DFT results

When platinum at the gallium position in GaN (gallium nitride) (charge +1, spin 1, about Cs symmetry, nucleus: Ga with 4 N at 1.93 to 1.96 Å, 3.22 Å from the atom with the most spin) is calculated with PBEsol on HSE06 geometries (remark: the ground state is unsure), the ⁶⁹Ga nuclear quadrupole coupling eQV_zz/h is 9.24 MHz and the spin-up minus spin-down electron count in the atom's Voronoi cell is 0.004 electrons. When a chlorine–zinc defect pair (Cl_O–Zn_Ga) in beta-gallium oxide (space group C2/m, No. 12) (charge +1, spin 1/2, on the Ga site with 4 O at a mean 1.84 Å and the O site with 3 Ga at a mean 1.91 Å, about C1 symmetry, nucleus: Ga with 6 O at 1.92 to 2.08 Å, 2.01 Å from the atom with the most spin) is calculated with r2SCAN on HSE06 geometries, the ⁶⁹Ga nuclear quadrupole coupling eQV_zz/h is 10.2 MHz and the spin-up minus spin-down electron count in the atom's Voronoi cell is -0.005 electrons.